Calculated properties

TiMoReS₆ in P3m1, at the lattice parameters of TiMoReSe₆ by DFT (LDA) (remark: doubtful) -> density of states N(E) averaged over approximately EF ± 0.2 eV 0.476 states/eV per atom, maximum site-projected spin moment 0.000 μB
Ga₃Ge₂ in R-3m by DFT-PBEsol -> density of states N(E) averaged over approximately EF ± 0.2 eV 0.385 states/eV per atom